crystal; space group; system; method; remark; conduction-band effective mass [m₀]
Na2TaNbO6; R3; -; PBE; -; 0.66
Bi2Sb4Te9; -; two-dimensional structure; PW91; -; 0.10
MgZnO2; R3m; -1.2% biaxial strain in the (0001) plane; LDA; -; 0.26
VFeBi; F-43m; -; AM05; -; 0.56
orthorhombic Al2B3N6Sc; Amm2; -; PBE+D3(BJ); doubtful; 0.64
HfO2; Pnma; -; GLLB-SC; -; 0.64
rhombohedral mercury zirconium nitride (HgZrN2); R-3m; -; WC; -; 0.17
trigonal AlAsIn5P5; P3m1; ε_[1-100] = +1.6%, uniaxial; r²SCAN; -; 0.08
tetragonal GeO4Si; I-4; -; PBE; -; 0.55
rhombohedral scandium indium aluminum nitride (Sc3InAlN5); R3m; -; PBEsol; -; 0.43
triclinic As2F12KRb; P-1; constrained to the CsKAs2F12 lattice; AM05; -; 0.93
rhombohedral zirconium tin sulfide (ZrSn3S8); R-3m; -; PBEsol; -; 0.47
trigonal SSe3Sn2; P-3m1; (0001) in-plane biaxial strain of +1%, no out-of-plane cell relaxation; LDA; -; 0.33
monoclinic NaAlMo2O8 (sodium aluminum molybdate); P2; -; PBE; doubtful; 4.17
cubic O3SiSn; Pm-3m; -; PBE; -; 0.30
cubic BiHfKO6Sr; F-43m; (111) biaxial strain, ε = +1.5%; PBE; doubtful; 0.28
SnGe3Se2Te2; Pm; -; rev-vdW-DF2; doubtful: the gap is so narrow that the bands may be inverted; 0.25
hexagonal BaGe3O9Sn; P-6c2; P = 4 GPa; WC; -; 0.41
rhombohedral LiPF6 (lithium hexafluorophosphate); R-3; -; PBE+D3; -; 0.85
tetragonal ZnP4 (zinc tetraphosphide); P41212; ε_[100] = +2.4%, uniaxial; LAK; doubtful; 0.66
tetragonal calcium magnesium tin oxide (CaMgSnO4); I4mm; -; PBEsol; -; 0.31
triclinic Ag2PbP2O7 (silver lead diphosphate); P-1; ε_[100] = -3%, uniaxial; PBEsol; -; 1.31
monoclinic copper indium tungsten oxide (CuInW2O8); P2; -; PBEsol; doubtful; 1.99
rhombohedral HfO8SiZr2; R-3m; -; r²SCAN; -; 1.37